DFT results

ZnMn$_{2}$Se$_{4}$ (Fd-3m, #227) by DFT (LDA) -> density of states within about 0.4 eV of the Fermi level 0.688 states/eV per atom, spin polarisation near the Fermi level -8.04 %, largest spin moment on one atom 3.152 μB
CuS (P4$_{2}$/mmc, #131), +1.6% [100] uniaxial strain, lateral dimensions fixed by MACE-MPA-0 (machine-learned potential) -> energy relative to the unstrained cell 1.368 meV/atom, uniaxial stress, positive in tension 1.503 GPa
SnGe$_{3}$SSe$_{3}$ (Pm, #6), at 4 GPa by DFT (LDA) (remark: doubtful: the gap is so narrow that the bands may be inverted) -> hole mass (harmonic mean over directions) 0.233 m_e
Fe2Co3Pd3 (P4mm) by DFT-PBEsol -> density of states within about 0.2 eV of the Fermi level 0.795 states/eV per atom, spin polarisation near the Fermi level -53.35 %, largest spin moment on one atom 2.960 μB
CaNiSi2O6 (C2/c), +2% uniaxial strain along [001], other dimensions held by PBE+U -> largest spin moment on one atom 1.766 μB
Hf$_{5}$SiN$_{8}$ (R-3m, #166) by DFT-PBEsol -> mean electron mass 0.33 electron masses
ordered Si$_{0.5}$Ge$_{2.5}$N$_{4}$ (Pm, #6) by B3LYP -> theoretical band gap 4.49 eV
ordered AlP$_{0.75}$As$_{0.25}$ (P-4m2, #115), (001) biaxial strain, ε = +2.25% by DFT-PBE -> lowest optical phonon at the zone centre (negative if imaginary) 99.04 cm⁻¹, mean electronic relative permittivity 8.592, long-wavelength refractive index (mean over directions) 2.931
SbSBr (Pnma, #62), (001) biaxial strain, ε = +2.25% by PBE+D3(BJ) -> longest distance from Sb to its first shell of neighbours 2.937 Å, strain normal to the (001) plane -2.128 %
CsRbSnF$_{6}$ (P3m1, #156) by DFT-PBEsol -> energy of formation -2.77 eV per atom
SrPSe3 (P21/c), -0.75% biaxial strain in the (001) plane by LAK -> theoretical smallest direct gap 2.762 eV
HfGe$_{2}$Si$_{3}$N$_{8}$ (Pm, #6) by DFT-PBEsol -> lattice constant a 7.826 Å, lattice constant b 3.045 Å, lattice constant c 7.835 Å, density 5.153 g/cm³, mean distance to the nearest neighbour 1.779 Å, β of the conventional cell 116.2 °
ordered RbCl$_{0.8}$I$_{0.2}$ (P4/mmm, #123) by PET-MAD-S 1.6 (machine-learned potential) -> bulk modulus 13 GPa
Fe5Co4Pt2Ni3 (P4mm), +3% uniaxial strain along [001] by SevenNet-l3i5 (machine-learned potential) (remark: doubtful: it relaxed to a cell whose proportions differ from the given one's by over 8%) -> energy relative to the unstrained cell 2.965 meV/atom, uniaxial stress, positive in tension 1.361 GPa
WVN$_{2}$ (P4/mmm, #123) by DFT-PBEsol (remark: doubtful) -> net moment 0.15 μB per atom
SnSi$_{3}$C$_{2}$Ge$_{2}$ (Pmm2, #25), (001) biaxial strain, ε = +2% by DFT-PBEsol -> density of states within about 0.2 eV of the Fermi level 0.224 states/eV per atom, energy relative to the unstrained cell 7.301 meV/atom, mean in-plane stress, positive in tension 3.417 GPa